Formula & Space group & Theory & Result & lab value \\
\hline
Mo2C & Pnnm & DFT-HSE06 & calculated band-gap energy 0.00 eV & MoC0.5 (alloy, β, hexagonal, P63/mmc): band gap = 0 eV (a metal, no gap) \\
tetragonal La6Ti3O2 (lanthanum titanium oxide) & I4/mmm & MACE-MPA-0 (machine-learned potential) & formation energy -0.61 eV atom⁻¹ & - \\